Computed values

bare Pt(111), one impact of a neutral 4 eV Xe atom, incident at 45° from the normal, on a line that passes 1.09 Å from Pt at the top and 1.00 Å from Pt at the top, slab at 0 K; r²SCAN molecular dynamics (remark: one trajectory, not a mean); d_max(Xe) below the top atom of the target (negative above it): -2.05 angstrom; minimum over time of the distance from the projectile to the nearest Pt atom: 2.27 angstrom; maximum Pt recoil energy in the slab: 0.83 eV